Relaxed structures from a DFT study of a C dangling bond (backed by three Si) near the interface of SiO2 on the polar faces of 4H-SiC

They can include metastable forms and reference structures, such as a clean host or a free molecule. Learned potentials proposed many of the starting structures, and made any amorphous part.

A reaction's end (C91H8O63Si120), relaxed in r2SCAN:
282
Lattice="11.0972 0 0 -0.4268 11.089 0 -0.8096 0.6209 25.9901" pbc="T T T"
C 4.062 4.63 0.509
C 4.939 1.635 0.646
C 3.176 7.621 0.619
C 10.861 0.099 0.75
C 7.965 1.028 0.723
C 1.897 2.37 0.748
C 0.978 5.294 0.725
C 6.156 6.859 0.69
C 8.276 9.023 0.685
C 5.307 9.807 0.742
C 2.336 10.537 0.728
C 10.022 3.042 0.775
C 7.037 3.886 0.77
C 9.184 6.058 0.811
C 0.181 8.279 0.795
Si 3.636 2.888 1.237
Si 2.759 5.843 1.178
Si 6.973 10.297 1.226
Si 6.607 2.167 1.341
Si 5.744 5.131 1.292
Si 7.853 7.32 1.34
Si 4.909 8.148 1.302
Si 1.893 8.806 1.332
Si 4.1 10.991 1.319
Si 1.468 0.647 1.367
Si 0.612 3.568 1.377
Si 8.741 4.309 1.385
Si -0.225 6.576 1.433
Si 9.975 9.489 1.369
Si 9.631 1.35 1.483
C 2.754 5.838 3.123
C 1.477 0.658 3.245
C 6.6 2.143 3.227
C 3.623 2.893 3.16
C 5.733 5.104 3.191
C 7.878 7.313 3.225
C 4.88 8.056 3.209
C 1.911 8.799 3.217
C 7.046 10.306 3.183
C 4.032 11.036 3.226
C 9.608 1.379 3.319
C 0.625 3.601 3.254
C 8.74 4.347 3.257
C -0.219 6.565 3.284
C 10.003 9.514 3.25
Si 6.174 0.414 3.845
Si 3.195 1.168 3.847
Si 5.316 3.379 3.836
Si 2.346 4.119 3.817
Si 7.442 5.59 3.847
Si 4.456 6.34 3.818
Si 1.501 7.067 3.845
Si 6.59 8.571 3.823
Si 3.62 9.304 3.849
Si 0.215 1.886 3.909
Si 8.303 2.622 3.882
Si 10.449 4.836 3.886
Si 9.582 7.799 3.881
Si 0.622 10.018 3.869
Si 8.724 10.742 3.889
C 6.173 0.411 5.747
C 5.317 3.374 5.739
C 2.346 4.121 5.73
C 7.445 5.59 5.742
C 4.457 6.335 5.727
C 1.497 7.069 5.742
C 6.593 8.559 5.731
C 3.186 1.169 5.755
C 0.205 1.891 5.786
C 8.301 2.625 5.766
C 10.447 4.843 5.766
C 9.587 7.802 5.766
C 3.61 9.298 5.752
C 0.626 10.024 5.767
C 8.73 10.75 5.776
Si 1.486 0.663 6.398
Si 9.583 1.389 6.382
Si 6.589 2.13 6.372
Si 3.616 2.887 6.382
Si 0.643 3.623 6.377
Si 8.73 4.355 6.37
Si 5.732 5.105 6.358
Si 2.767 5.839 6.379
Si -0.214 6.574 6.368
Si 7.866 7.324 6.359
Si 4.888 8.062 6.364
Si 1.913 8.794 6.384
Si 10.014 9.527 6.395
Si 7.018 10.273 6.388
Si 4.04 11.021 6.382
C 5.73 5.109 8.245
C -0.21 6.58 8.248
C 7.865 7.33 8.239
C 1.481 0.667 8.292
C 9.58 1.389 8.258
C 6.584 2.124 8.26
C 3.616 2.884 8.285
C 0.647 3.625 8.259
C 8.733 4.355 8.25
C 2.761 5.839 8.281
C 4.889 8.061 8.266
C 1.909 8.795 8.279
C 10.014 9.532 8.283
C 7.017 10.277 8.286
C 4.037 11.018 8.286
Si 6.995 3.855 8.841
Si 9.164 6.112 8.83
Si 7.876 0.915 8.916
Si 4.885 1.649 8.939
Si 1.913 2.399 8.924
Si 10.041 3.105 8.852
Si 4.036 4.607 8.919
Si 1.055 5.345 8.912
Si 6.166 6.829 8.89
Si 3.191 7.564 8.917
Si 0.201 8.299 8.903
Si 8.299 9.044 8.905
Si 5.311 9.782 8.922
Si 2.334 10.521 8.916
Si -0.662 11.264 8.909
C 10.052 3.095 10.717
C 6.985 3.847 10.696
C 9.163 6.119 10.682
C 7.879 0.922 10.831
C 1.909 2.409 10.834
C 4.039 4.609 10.83
C 1.052 5.343 10.826
C 6.167 6.829 10.793
C 3.193 7.567 10.828
C 0.195 8.295 10.799
C 8.297 9.045 10.805
C 5.311 9.783 10.831
C 2.328 10.523 10.809
C -0.667 11.273 10.805
C 4.881 1.649 10.873
Si 8.733 4.354 11.112
Si 1.473 0.674 11.416
Si 5.772 5.092 11.399
Si -0.257 6.562 11.407
Si 7.883 7.299 11.398
Si 1.898 8.799 11.429
Si 10.014 9.542 11.406
Si 7.02 10.279 11.449
Si 9.588 1.425 11.457
Si 6.606 2.162 11.459
Si 3.602 2.901 11.505
Si 0.605 3.622 11.461
Si 2.765 5.843 11.463
Si 4.902 8.059 11.471
Si 4.023 10.997 11.486
C 8.738 4.339 12.838
C 1.477 0.678 13.276
C 5.814 5.08 13.285
C -0.286 6.536 13.314
C 7.9 7.272 13.3
C 1.879 8.797 13.309
C 10.016 9.559 13.28
C 7.019 10.281 13.343
C 9.584 1.453 13.44
C 6.619 2.175 13.399
C 0.565 3.628 13.419
C 2.782 5.859 13.373
C 4.918 8.054 13.42
C 4.019 10.979 13.413
C 3.582 2.921 13.473
Si 7.636 5.439 13.813
Si 8.355 2.879 13.895
Si 10.195 4.794 13.865
Si 4.553 6.298 13.939
Si 1.42 7.073 13.911
Si 9.595 7.817 13.866
Si 0.617 10.047 13.899
Si 8.728 10.78 13.942
Si 6.166 0.427 13.982
Si 3.164 1.148 13.972
Si 0.225 1.876 13.998
Si 5.347 3.412 13.975
Si 6.66 8.528 13.977
Si 3.557 9.216 14.048
Si 2.246 4.196 14.054
C 8.72 4.408 15.163
H 1.263 7.147 15.36
O 9.533 7.954 15.5
O 0.671 10.218 15.549
O 6.039 0.428 15.604
O 2.96 1.032 15.608
O 5.506 3.62 15.611
O 4.785 6.162 15.574
O 6.98 8.57 15.615
O 8.73 10.527 15.578
O 0.429 1.668 15.663
O 1.991 4.482 15.676
O 3.335 8.94 15.674
Si 8.479 9.017 16.146
Si 1.53 0.555 16.229
H 8.701 4.451 16.249
Si 5.178 4.908 16.536
H 10.393 1.77 17.064
Si 2.396 5.13 17.114
O 2.452 6.747 17.121
Si 3.063 8.253 17.133
Si 6.204 0.762 17.161
O 7.428 1.806 17.307
O 3.874 4.558 17.429
O 6.264 5.279 17.672
O 8.735 8.976 17.718
O 1.646 0.432 17.834
O 4.87 1.463 17.782
O 10.006 1.557 17.926
O 4.5 8.227 17.866
O 6.059 10.432 17.911
O 2.04 9.102 18.064
O 1.492 4.586 18.345
Si 8.597 2.174 18.362
O 8.712 3.794 18.518
O 8.931 6.499 18.705
Si 5.564 9.099 18.694
Si 1.448 10.33 18.934
Si 8.372 8.003 18.951
O 6.761 8.084 19.075
Si 4.54 2.228 19.175
O 2.976 2.608 19.313
Si 5.87 5.046 19.268
O 5.478 3.49 19.447
Si 8.688 5.093 19.487
O 0.035 10.042 19.649
O 8.156 1.46 19.748
Si 1.864 3.714 19.674
H 4.818 5.942 19.736
O 7.216 5.243 20.147
O 4.889 9.594 20.077
O 0.508 3.007 20.215
O 2.482 10.651 20.172
O 4.935 1.178 20.34
O 9.032 8.598 20.288
O 9.79 4.889 20.646
Si 4.016 10.784 20.701
Si 10.068 9.712 20.819
O 2.414 4.666 20.899
Si 8.644 1.182 21.253
Si -0.542 3.619 21.305
O 9.232 11.006 21.312
O 9.482 2.495 21.723
O 1.047 6.724 21.772
O 7.292 0.926 22.135
O -0.238 9.052 22.074
Si 1.634 5.265 22.196
O 4.36 10.726 22.317
O 0.386 4.238 22.507
Si 0.172 7.66 22.759
Si 5.618 11.555 23.072
O 9.956 6.814 23.208
O 2.508 5.542 23.532
H 3.163 10.349 23.566
O 5.272 1.634 23.831
O 1.123 7.984 24.049
O 8.859 4.45 24.085
O 4.057 3.7 24.209
O 3.931 8.178 24.218
O 2.424 10.116 24.203
O 6.182 10.639 24.236
O 2.691 1.537 24.316
O 9.795 2.023 24.307
O 5.062 5.993 24.308
O 6.673 8.242 24.261
O 8.719 10.367 24.321
O 0.023 11.218 24.314
Si 9.592 5.875 24.473
Si 3.666 5.179 24.62
Si 4.114 2.217 24.773
Si 5.326 7.514 24.824
Si 2.46 8.481 24.792
Si 7.313 9.667 24.829
Si 1.497 11.361 24.917
Si 9.639 11.612 24.882
Si 8.818 3.113 25.039
O 7.469 2.134 25.308
O -0.082 5.685 25.276
O 8.537 6.746 25.349
H 1.004 3.017 25.642
H 6.264 4.497 25.666
H -0.657 8.848 25.691

A reaction's end (C91H8O63Si120), relaxed in r2SCAN:
282
Lattice="11.0972 0 0 -0.4268 11.089 0 -0.8096 0.6209 25.9901" pbc="T T T"
C 4.052 4.644 0.514
C 4.941 1.649 0.645
C 3.188 7.636 0.598
C 7.951 1.056 0.734
C 0.967 5.317 0.724
C 6.154 6.887 0.691
C 8.276 9.049 0.696
C 2.322 10.58 0.738
C 10.851 0.134 0.758
C 1.886 2.397 0.755
C 10.005 3.07 0.778
C 7.028 3.914 0.772
C 9.179 6.088 0.814
C 0.184 8.307 0.793
C 5.303 9.829 0.753
Si 3.63 2.896 1.239
Si 2.75 5.864 1.168
Si 6.964 10.324 1.236
Si 5.733 5.147 1.296
Si 4.9 8.179 1.308
Si 1.897 8.846 1.327
Si 4.085 11.014 1.318
Si 1.464 0.675 1.375
Si 6.595 2.19 1.35
Si 0.601 3.591 1.378
Si 8.733 4.336 1.39
Si -0.227 6.604 1.432
Si 7.858 7.35 1.353
Si 9.979 9.521 1.372
Si 9.621 1.377 1.488
C 2.748 5.857 3.117
C 6.593 2.166 3.235
C 3.619 2.91 3.162
C 5.726 5.126 3.191
C 7.872 7.335 3.23
C 4.875 8.073 3.211
C 1.91 8.817 3.215
C 7.042 10.327 3.189
C 4.028 11.055 3.231
C 1.469 0.681 3.254
C 9.6 1.402 3.324
C 0.616 3.622 3.256
C 8.733 4.37 3.261
C -0.224 6.586 3.284
C 10.001 9.536 3.253
Si 6.168 0.434 3.849
Si 5.309 3.397 3.84
Si 2.339 4.137 3.815
Si 4.448 6.358 3.819
Si 1.497 7.087 3.843
Si 6.584 8.592 3.828
Si 3.189 1.185 3.851
Si 0.208 1.906 3.914
Si 8.296 2.643 3.887
Si 10.444 4.856 3.888
Si 7.436 5.609 3.852
Si 9.58 7.82 3.884
Si 3.616 9.324 3.851
Si 0.621 10.038 3.871
Si 8.721 10.763 3.893
C 5.312 3.391 5.743
C 2.342 4.136 5.73
C 7.441 5.606 5.744
C 4.452 6.35 5.728
C 1.493 7.084 5.742
C 6.589 8.575 5.734
C 6.17 0.427 5.751
C 3.182 1.184 5.76
C 0.2 1.907 5.791
C 8.297 2.641 5.769
C 10.442 4.86 5.768
C 9.584 7.818 5.768
C 3.607 9.313 5.754
C 0.624 10.038 5.769
C 8.727 10.765 5.779
Si 1.482 0.678 6.401
Si 9.579 1.404 6.386
Si 6.585 2.145 6.376
Si 3.611 2.902 6.384
Si 0.639 3.638 6.379
Si 8.727 4.37 6.372
Si 5.728 5.12 6.361
Si 2.762 5.853 6.38
Si -0.216 6.589 6.37
Si 7.863 7.338 6.362
Si 4.884 8.076 6.367
Si 1.91 8.808 6.386
Si 10.011 9.543 6.397
Si 7.015 10.288 6.392
Si 4.037 11.035 6.386
C 5.727 5.119 8.248
C -0.212 6.59 8.249
C 7.863 7.34 8.241
C 1.479 0.678 8.294
C 9.578 1.4 8.262
C 6.582 2.135 8.263
C 3.614 2.894 8.287
C 0.644 3.636 8.261
C 8.731 4.366 8.252
C 2.759 5.85 8.282
C 4.887 8.072 8.268
C 1.907 8.805 8.28
C 10.013 9.543 8.285
C 7.015 10.288 8.289
C 4.035 11.028 8.288
Si 6.993 3.865 8.843
Si 9.162 6.122 8.832
Si 7.874 0.925 8.919
Si 4.883 1.659 8.941
Si 1.91 2.408 8.927
Si 10.039 3.114 8.855
Si 4.034 4.617 8.921
Si 1.053 5.354 8.914
Si 6.164 6.839 8.892
Si 3.189 7.574 8.919
Si 0.199 8.309 8.905
Si 8.297 9.054 8.907
Si 5.309 9.791 8.924
Si 2.332 10.53 8.918
Si -0.664 11.274 8.912
C 10.051 3.101 10.719
C 6.985 3.853 10.697
C 9.162 6.124 10.684
C 7.879 0.927 10.834
C 1.907 2.414 10.836
C 4.038 4.615 10.832
C 1.052 5.348 10.828
C 6.167 6.834 10.794
C 3.193 7.572 10.83
C 0.194 8.301 10.799
C 8.296 9.05 10.806
C 5.31 9.788 10.833
C 2.327 10.528 10.81
C -0.667 11.279 10.808
C 4.88 1.655 10.874
Si 8.732 4.359 11.114
Si 1.473 0.679 11.419
Si 5.771 5.097 11.401
Si -0.257 6.566 11.407
Si 7.882 7.304 11.399
Si 1.897 8.803 11.429
Si 10.014 9.548 11.408
Si 9.588 1.43 11.462
Si 6.606 2.167 11.46
Si 3.601 2.905 11.506
Si 0.604 3.626 11.464
Si 2.765 5.848 11.465
Si 4.902 8.063 11.473
Si 7.02 10.284 11.451
Si 4.021 11.001 11.485
C 8.738 4.34 12.84
C 1.478 0.679 13.279
C 5.815 5.08 13.286
C -0.285 6.536 13.312
C 7.901 7.273 13.299
C 1.879 8.797 13.308
C 10.017 9.561 13.281
C 7.02 10.281 13.345
C 9.585 1.454 13.447
C 6.62 2.175 13.399
C 0.565 3.628 13.423
C 2.783 5.86 13.376
C 4.92 8.053 13.421
C 4.018 10.979 13.41
C 3.583 2.921 13.472
Si 7.636 5.44 13.814
Si 8.355 2.88 13.898
Si 10.195 4.795 13.867
Si 4.554 6.297 13.942
Si 1.42 7.074 13.912
Si 9.597 7.817 13.863
Si 0.619 10.046 13.9
Si 8.729 10.779 13.947
Si 6.165 0.426 13.979
Si 3.165 1.148 13.973
Si 0.227 1.875 14.006
Si 5.347 3.41 13.974
Si 6.662 8.527 13.979
Si 3.557 9.214 14.045
Si 2.248 4.194 14.055
C 8.719 4.41 15.165
H 1.259 7.147 15.36
O 9.54 7.949 15.497
O 6.027 0.42 15.599
O 2.967 1.03 15.61
O 5.504 3.609 15.611
O 4.789 6.152 15.577
O 6.988 8.562 15.615
O 0.678 10.213 15.55
O 8.732 10.521 15.583
O 0.438 1.661 15.671
O 1.998 4.467 15.677
O 3.334 8.93 15.668
Si 8.486 9.008 16.147
Si 1.541 0.545 16.236
H 8.699 4.451 16.251
Si 5.182 4.896 16.538
H 10.4 1.737 17.07
Si 2.4 5.111 17.116
O 2.444 6.729 17.117
Si 3.08 8.226 17.121
Si 6.218 0.719 17.159
O 7.435 1.771 17.299
O 3.88 4.548 17.435
O 6.272 5.25 17.675
O 8.754 8.95 17.718
O 4.889 1.388 17.822
O 4.536 8.164 17.813
O 1.242 11.496 17.84
O 10.011 1.512 17.928
O 6.101 10.376 17.87
O 2.085 9.084 18.072
O 1.503 4.553 18.345
Si 8.601 2.131 18.36
O 8.716 3.751 18.51
Si 5.589 9.046 18.645
O 8.946 6.457 18.688
Si 8.396 7.963 18.942
Si 1.478 10.305 18.941
O 6.784 8.042 19.063
Si 4.557 2.174 19.203
O 2.994 2.567 19.307
Si 5.881 5.001 19.269
O 5.497 3.442 19.445
Si 8.699 5.054 19.474
O 0.058 10.008 19.641
O 8.153 1.412 19.741
Si 1.876 3.667 19.665
H 4.828 5.891 19.748
O 4.878 9.546 20
O 7.231 5.206 20.142
O 0.517 2.959 20.195
O 2.503 10.616 20.189
O 9.066 8.546 20.281
O 4.937 1.141 20.392
O 9.803 4.846 20.629
Si 4.047 10.721 20.703
Si 10.094 9.671 20.811
O 2.421 4.607 20.901
Si 8.656 1.135 21.245
Si -0.536 3.569 21.282
O 9.239 10.955 21.297
O 9.494 2.447 21.704
O 1.048 6.66 21.754
O -0.203 9.017 22.064
O 7.322 0.904 22.152
Si 1.621 5.199 22.187
O 4.512 10.564 22.278
O 0.373 4.18 22.496
Si 0.198 7.62 22.742
Si 5.625 11.533 23.058
O 9.96 6.812 23.202
O 2.473 5.434 23.541
H 4.212 9.207 23.554
O 5.202 1.597 23.748
O 1.187 7.884 24.016
O 8.806 4.49 24.094
O 4.002 8.435 24.147
O 6.69 8.288 24.246
O 9.732 2.067 24.31
O 4.213 3.743 24.264
O 4.925 6.139 24.271
O 2.302 10.149 24.252
O 8.724 10.41 24.328
O 6.178 10.676 24.281
O 0 11.331 24.312
O 2.65 1.635 24.356
Si 9.572 5.897 24.475
Si 3.639 5.173 24.637
Si 4.118 2.225 24.757
Si 2.371 8.641 24.789
Si 7.333 9.718 24.847
Si 5.378 7.566 24.853
Si 1.496 11.389 24.897
Si 9.631 11.673 24.888
Si 8.768 3.152 25.046
O 7.409 2.185 25.316
O -0.108 5.695 25.282
O 8.524 6.785 25.349
H 0.996 3.03 25.649
H 6.249 4.508 25.667
H -0.662 8.883 25.687

A reaction's end (C91H8O63Si120), relaxed in r2SCAN:
282
Lattice="11.0972 0 0 -0.4268 11.089 0 -0.8096 0.6209 25.9901" pbc="T T T"
C 4.06 4.633 0.502
C 4.93 1.633 0.643
C 3.169 7.624 0.623
C 7.959 1.04 0.731
C 0.97 5.3 0.723
C 6.156 6.861 0.696
C 8.274 9.026 0.697
C 10.849 0.11 0.758
C 1.884 2.38 0.754
C 10.012 3.05 0.78
C 7.031 3.888 0.773
C 9.182 6.065 0.81
C 0.182 8.287 0.798
C 5.302 9.814 0.778
C 2.316 10.558 0.753
Si 3.624 2.897 1.23
Si 2.752 5.852 1.166
Si 6.594 2.173 1.343
Si 5.737 5.128 1.29
Si 7.852 7.32 1.347
Si 4.876 8.084 1.329
Si 1.894 8.817 1.338
Si 7.032 10.319 1.266
Si 1.458 0.66 1.374
Si 0.604 3.577 1.378
Si 8.736 4.316 1.385
Si -0.227 6.584 1.43
Si 9.982 9.498 1.372
Si 4.032 11.041 1.357
Si 9.632 1.363 1.489
C 2.749 5.842 3.122
C 6.593 2.149 3.231
C 3.619 2.897 3.159
C 5.727 5.11 3.191
C 7.874 7.317 3.23
C 4.877 8.07 3.213
C 1.904 8.804 3.227
C 7.033 10.31 3.187
C 4.033 11.034 3.237
C 1.467 0.667 3.255
C 9.601 1.386 3.325
C 0.618 3.607 3.258
C 8.734 4.355 3.258
C -0.223 6.57 3.284
C 9.999 9.519 3.254
Si 5.308 3.385 3.839
Si 2.339 4.124 3.818
Si 4.447 6.339 3.82
Si 1.496 7.07 3.848
Si 6.59 8.569 3.833
Si 6.17 0.427 3.857
Si 3.183 1.177 3.853
Si 0.209 1.894 3.916
Si 8.297 2.631 3.886
Si 10.444 4.842 3.888
Si 7.437 5.593 3.851
Si 9.581 7.803 3.885
Si 3.605 9.305 3.861
Si 0.618 10.025 3.876
Si 8.725 10.749 3.894
C 5.312 3.38 5.741
C 2.342 4.124 5.731
C 7.441 5.595 5.744
C 4.453 6.342 5.726
C 1.492 7.072 5.745
C 6.589 8.564 5.734
C 6.169 0.416 5.751
C 3.183 1.172 5.757
C 0.2 1.896 5.792
C 8.296 2.631 5.768
C 10.442 4.848 5.768
C 9.584 7.806 5.768
C 3.606 9.303 5.757
C 0.62 10.029 5.772
C 8.723 10.754 5.776
Si 1.48 0.668 6.402
Si 9.578 1.395 6.386
Si 6.585 2.137 6.377
Si 3.612 2.892 6.385
Si 0.639 3.628 6.381
Si 8.727 4.36 6.373
Si 5.729 5.11 6.36
Si 2.761 5.843 6.381
Si -0.217 6.577 6.371
Si 7.864 7.326 6.363
Si 4.883 8.066 6.37
Si 1.906 8.797 6.389
Si 10.009 9.531 6.398
Si 7.014 10.277 6.395
Si 4.036 11.025 6.389
C 5.726 5.112 8.245
C -0.214 6.583 8.249
C 7.861 7.333 8.24
C 1.478 0.671 8.293
C 9.576 1.393 8.259
C 6.58 2.128 8.261
C 3.612 2.887 8.286
C 0.643 3.629 8.26
C 8.73 4.359 8.251
C 2.758 5.843 8.281
C 4.886 8.065 8.267
C 1.906 8.798 8.28
C 10.01 9.536 8.284
C 7.014 10.281 8.288
C 4.034 11.022 8.287
Si 6.992 3.859 8.842
Si 9.161 6.115 8.832
Si 7.873 0.919 8.919
Si 4.882 1.653 8.942
Si 1.909 2.402 8.928
Si 10.038 3.108 8.855
Si 4.033 4.61 8.921
Si 1.052 5.348 8.914
Si 6.163 6.833 8.893
Si 3.188 7.567 8.92
Si 0.197 8.302 8.905
Si 8.296 9.047 8.907
Si 5.308 9.785 8.925
Si 2.33 10.524 8.919
Si -0.665 11.268 8.912
C 10.05 3.097 10.717
C 6.983 3.85 10.694
C 9.16 6.121 10.682
C 7.877 0.924 10.831
C 1.906 2.411 10.835
C 4.037 4.611 10.83
C 1.05 5.345 10.826
C 6.165 6.832 10.791
C 3.191 7.57 10.827
C 0.192 8.297 10.797
C 8.294 9.047 10.804
C 5.308 9.786 10.831
C 2.326 10.526 10.809
C -0.669 11.276 10.805
C 4.879 1.652 10.872
Si 8.731 4.356 11.113
Si 1.471 0.677 11.418
Si 5.77 5.094 11.399
Si -0.259 6.563 11.407
Si 7.88 7.301 11.399
Si 1.895 8.801 11.428
Si 10.012 9.545 11.406
Si 7.019 10.281 11.449
Si 9.586 1.428 11.461
Si 6.604 2.166 11.459
Si 3.6 2.903 11.507
Si 0.602 3.624 11.464
Si 2.763 5.846 11.463
Si 4.9 8.062 11.472
Si 4.02 11 11.486
C 8.737 4.341 12.838
C 1.475 0.679 13.276
C 5.813 5.082 13.281
C -0.287 6.536 13.311
C 7.898 7.273 13.297
C 1.876 8.798 13.304
C 10.014 9.561 13.277
C 7.019 10.281 13.339
C 9.582 1.455 13.441
C 6.618 2.178 13.393
C 0.563 3.628 13.42
C 2.781 5.861 13.371
C 4.917 8.056 13.417
C 4.018 10.982 13.409
C 3.581 2.922 13.471
Si 7.634 5.44 13.813
Si 8.353 2.881 13.896
Si 10.193 4.795 13.866
Si 4.552 6.3 13.936
Si 1.419 7.075 13.909
Si 9.594 7.818 13.863
Si 0.616 10.047 13.899
Si 8.727 10.78 13.943
Si 6.167 0.429 13.975
Si 3.162 1.149 13.973
Si 0.224 1.876 14.005
Si 5.346 3.414 13.974
Si 6.66 8.529 13.977
Si 3.554 9.218 14.043
Si 2.245 4.197 14.054
C 8.716 4.409 15.163
H 1.258 7.149 15.357
O 9.536 7.951 15.495
O 0.67 10.215 15.546
O 6.052 0.434 15.592
O 2.958 1.03 15.605
O 5.508 3.624 15.607
O 4.788 6.164 15.567
O 6.985 8.569 15.612
O 8.732 10.525 15.577
O 0.429 1.663 15.667
O 1.991 4.481 15.672
O 3.324 8.943 15.662
Si 8.484 9.014 16.146
Si 1.531 0.549 16.235
H 8.696 4.45 16.249
Si 5.183 4.914 16.534
H 10.395 1.751 17.102
Si 2.396 5.132 17.111
O 2.44 6.748 17.108
Si 3.077 8.245 17.122
Si 6.216 0.749 17.154
O 7.44 1.788 17.32
O 3.877 4.567 17.423
O 6.273 5.283 17.663
O 8.753 8.966 17.714
O 4.878 1.454 17.755
O 4.54 8.178 17.794
O 1.225 11.508 17.836
O 6.077 10.407 17.874
O 10.007 1.526 17.96
O 2.088 9.107 18.075
O 1.496 4.579 18.337
Si 8.598 2.155 18.388
O 8.721 3.777 18.52
Si 5.576 9.067 18.643
O 8.949 6.485 18.702
Si 8.389 7.99 18.947
Si 1.476 10.328 18.948
O 6.777 8.066 19.054
Si 4.554 2.215 19.154
O 2.991 2.601 19.29
Si 5.881 5.039 19.26
O 5.489 3.483 19.419
Si 8.701 5.08 19.486
Si 1.879 3.702 19.662
H 4.83 5.934 19.734
O 0.059 10.021 19.651
O 8.148 1.457 19.78
O 4.848 9.552 19.987
O 7.227 5.233 20.141
O 0.524 2.996 20.204
O 2.501 10.67 20.177
O 4.968 1.163 20.301
O 9.046 8.589 20.283
O 9.801 4.872 20.645
Si 4.055 10.764 20.679
Si 10.088 9.698 20.82
O 2.431 4.654 20.884
Si 8.661 1.171 21.28
Si -0.52 3.605 21.299
O 9.247 10.991 21.311
O 9.515 2.48 21.73
O 1.05 6.706 21.753
O -0.231 9.035 22.078
O 7.345 0.934 22.214
Si 1.647 5.254 22.179
O 4.516 10.665 22.23
O 0.405 4.225 22.5
Si 0.192 7.644 22.757
Si 5.619 11.523 23.071
O 9.964 6.801 23.201
O 2.528 5.519 23.512
O 5.217 1.572 23.833
O 1.139 7.921 24.049
O 8.832 4.462 24.096
O 4.102 3.701 24.22
O 9.768 2.034 24.315
O 5.08 5.989 24.31
O 3.935 8.18 24.266
O 6.677 8.246 24.276
O 2.389 10.117 24.332
O 8.707 10.377 24.329
O 6.158 10.653 24.309
O -0.002 11.235 24.329
O 2.617 1.585 24.364
Si 9.59 5.88 24.468
Si 3.677 5.178 24.607
Si 4.07 2.206 24.749
Si 5.32 7.513 24.818
Si 2.441 8.561 24.765
Si 7.315 9.67 24.834
Si 1.498 11.319 24.901
Si 9.632 11.626 24.884
Si 8.798 3.123 25.042
O 7.446 2.141 25.322
O -0.093 5.665 25.282
O 8.548 6.766 25.351
H 0.993 3.013 25.649
H 6.253 4.497 25.668
H -0.648 8.861 25.692
H 4.46 10.446 25.676
